DFT results

LAK on r2SCAN geometries predicts that a Zn atom (bonded to 4 O; 2.83 Å from the defect) at interstitial H (charge +1; as a hydroxyl; nearest metals Zn at 2.3 Å, In at 2.5 Å, Zn at 2.8 Å, In at 2.9 Å and Zn at 3.1 Å) in amorphous InGaZnO4 quenched at 270 K/ps (remark: such values missed their lab check; a learned potential made the glass) has a ⁶⁷Zn quadrupole coupling constant (C_Q) of 27.0 MHz.